DFT results

SevenNet-l3i5 (machine-learned potential) run on FeCoNi in P3m1, #156, uniaxial strain ε = -3% along [0001] finished: strain energy Es = 9.579 meV per atom, uniaxial normal stress (compression negative) = -8.456 GPa
PET-MAD-S 1.6 (machine-learned potential) run on Cs2AuF4 in I4/mmm, +2.4% biaxial strain in the (001) plane finished: strain energy Es = 4.430 meV per atom, ⟨σ∥⟩ (tension positive) = 1.268 GPa
r²SCAN run on RuNi3Si4 in Pm finished: D(E) averaged from about 0.2 eV below to about 0.2 eV above EF = 0.209 states/eV per atom
PBE run on SrZrIn3Sn3 in P4mm, #99 finished: mean atomic volume = 26.2 Å³/atom
r²SCAN run on HT-clinoenstatite magnesium metasilicate, biaxially strained by +3% in the (001) plane, cell otherwise fixed finished: ⟨σ∥⟩ (tension positive) = 6.411 GPa
r2SCAN+rVV10 run on thortveitite (scandium pyrosilicate), (001)-plane biaxial strain: +2% finished: theoretical band gap = 4.73 eV
PW91 run on lithium indium ditelluride in P3m1, #156, (0001)-plane biaxial strain: +0.75% (remark: without LO-TO splitting) finished: highest Γ-point phonon frequency = 326 cm⁻¹
PBEsol run on ordered Na0.5Li0.5NbO3 in R3, #146 finished: theoretical minimum direct band gap = 3.156 eV